Formula; Functional; Excess surface free energy per unit area [J/m^2]; Distance to the nearest phase transition [eV]; seg. energy [eV]
Sn impurity in strained Si(001) under H (ε = +3.5%, Δμ_H = −0.19 eV); LDA; 0.468; 0.045; -0.151